Co4NiAl5 (P4/mmm), (110) surface, 6.0 Å film; HSE; electron work function: 4.79 eV
(110)-oriented Zr4CN3 surface (P4/mmm, no. 123), 6.9 Å thick film; HSEsol; electron work function: 2.41 eV
(010)-oriented LaPd2Sn2 surface (C2/m, no. 12), 3.4 Å thick film; r2SCAN+SOC; electron work function: 4.00 eV
(101)-oriented ordered W0.5Mo0.5Pd2 surface (P4/mmm, no. 123), 10.6 Å thick film; r2SCAN-L; electron work function: 4.50 eV
(101)-oriented Rh5Pd surface (P4/mmm, no. 123), 10.4 Å thick film; HSE12s; electron work function: 4.67 eV
(110)-oriented Ti2Ru surface (Cmcm, no. 63), 8.9 Å thick film; WC; electron work function: 3.63 eV
ThCd2 (P6/mmm), (11-20) surface, 5.0 Å film; BEEF-vdW; electron work function: 4.06 eV
(11-20)-oriented Mo3Ru2Ni surface (P-6m2, no. 187), 4.1 Å thick film; r²SCAN; electron work function: 4.11 eV
(101)-oriented Hf5PtZn4 surface (P4/mmm, no. 123), 12.9 Å thick film; r²SCAN; electron work function: 4.07 eV
Zr3C (R-3m), (11-20) surface, 9.7 Å film; GGA-PBEsol; electron work function: 3.21 eV
(10-11)-oriented Eu2O2S surface (P-3m1, no. 164), 8.9 Å thick film; GGA-PBEsol; electron work function: 2.51 eV
(010)-oriented Y2ZnSn surface (P21/m, no. 11), 8.4 Å thick film; BEEF-vdW; electron work function: 3.46 eV